Within r2SCAN+rVV10//rev-vdW-DF2, cyclo[CH(SiCl₃)CHCHCHCH](ads) → Cp(ads) + SiCl₃(ads) on the Si-terminated (111) surface of C54-TiSi₂ (remark: not checked against measurements; the surface itself rearranges) is found to have a reaction energy (each species adsorbed separately) of -0.51 eV. The reaction O-Sn(NMe2)3* → O-Sn(NMe2)(NMeCH2)* + HNMe2 (hydrogen transfer between ligands; following O-H* + Sn(NMe2)4 → O-Sn(NMe2)3* + HNMe2; the grafted Sn is bonded to one O of the surface) on α-cristobalite SiO₂(101) with 4.9 Q3 silanols (single Si-OH) per nm² (1.63 nm² surface cell) was studied in ωB97M-V//r2SCAN+rVV10 (remark: not checked against measurements; other bonds change too), where its reaction energy (to the separated products) equals -0.04 eV, its reaction energy (to the adsorbed products, before desorption) equals -0.30 eV and its desorption energy of the gaseous product equals 0.26 eV. The reaction N-H* + Ru(tmm)(CO)3 → N-Ru(CO)3(tmm·H)* (Ru(tmm)(CO)3 = tricarbonyl(trimethylenemethane)ruthenium) at a full inhibitor layer of acetic acid (bound by AcOH + NH2* → C2H3O2* + NH3; 4.3 per nm²), less one molecule per cell, on NH₂/NH-terminated amorphous Si₃N₄ (4.3 NH₂/nm², 4.3 NH/nm²) (1.16 nm² supercell) was studied in r2SCAN+rVV10 (remark: not checked against measurements; its edge-sharing tetrahedra may be unusually reactive; one patch of a glass that a learned potential made; the slab has a lower form), where its reaction energy (from the separated reactants to the adsorbed products) equals 0.44 eV. Within ωB97M-V//r2SCAN+rVV10, the reaction Mo(CO)6 → Mo(CO)5* + CO on amorphous Ta₂O₅ surface with an OH density of 4.7 nm⁻² (1.27 nm² supercell) (remark: not checked against measurements; one patch of a glass that a learned potential made; the slab has a lower form) is found to have a reaction energy (from the separated reactants to the adsorbed products) of -0.30 eV, a reaction energy (from the separated reactants to the separated products) of 0.01 eV and a desorption energy of the gaseous product of 0.31 eV. The reaction Hf(NMe2)4 → C8H23HfN4* + H* (by C-H scission; Hf(NMe2)4 = tetrakis(dimethylamido)hafnium) at a full inhibitor layer of butanoic acid (bound by nPrCOOH → C4H7O* + O* + ½ H2; 4.0 per nm²) on clean tungsten (110) surface (1.48 nm² supercell) was studied in optB88-vdW//r2SCAN+rVV10 (remark: not checked against measurements; a product has no bond to the surface, and might desorb), where its reaction energy (from the separated reactants to the adsorbed products) equals -0.52 eV. Within r2SCAN+rVV10, the reaction Hf(OtBu)4 → Hf(OtBu)3* + OtBu* (Hf(OtBu)4 = tetrakis(tert-butoxo)hafnium) on clean copper (111) surface (1.48 nm² supercell) (remark: not checked against measurements) is found to have a reaction energy (from the separated reactants to the adsorbed products, with the surface annealed) of -1.97 eV. The reaction P-O + HF → P-F + H-O of one molecule with one P-O bond in B/P co-doped amorphous silica (3 B and 2 P per 14 Si, Si₂₈B₆P₄O₇₅ supercell) (P–O scission at a site chosen as representative, 1.56 Å bond, target P bound to 4 O, leaving-group O shared by 1 P and 1 Si with a bridging angle of 134°) was studied in PBE0-D3(BJ) on r2SCAN+rVV10 geometries (remark: the same calculation in r2SCAN+rVV10 missed its lab check on reaction energies; the glass is a bond-switching model), where its reaction energy (from the free gas and the empty glass, negative if favourable) equals 0.53 eV. the reaction Al(C2H5)2(Cp)* → Al(C2H5)2* + (Cp)* on Al-terminated Al3Ti(110) was studied in rev-vdW-DF2 (remark: this method puts whole depositions too far uphill), where its reaction energy (each species adsorbed separately) equals -0.44 eV. The etch step (*Si)2SiF2 + HCl(g) → (*Si)SiClF2 + *SiH (HCl breaking the Si-Si back bond; once the site has reacted with 1 F2) on Si(111) with a monolayer of F (one on each outermost Si atom) (1.15 nm² surface cell) was studied in r2SCAN+rVV10 (remark: not checked against measurements; an adsorbed atom starts beneath the surface; other bonds change too), where its reaction energy (from the separated reactants to the product) equals -0.69 eV. dissociation of adsorbed CH₃NHCH into adsorbed CH₃NHC and an adsorbed H atom on Ni-terminated δ-Ni₂Si(100) (axes b < a < c) was studied in RPBE//rev-vdW-DF2 (remark: not checked against measurements), where its reaction energy (each species adsorbed separately) equals 0.50 eV. Within rev-vdW-DF2, the reaction Ta(NH2)Br2* → Ta(NH)Br2* + H* on N-terminated ε-TaN(10-11) (remark: this method puts whole depositions too far uphill) is found to have a reaction energy (each species adsorbed separately) of -1.45 eV. Within r2SCAN+rVV10//rev-vdW-DF2, the reaction CHCCH* → CHC* + CH* on Ni/Si-terminated NiSi(111) (remark: not checked against measurements) is found to have a reaction energy (each species adsorbed separately) of 0.72 eV.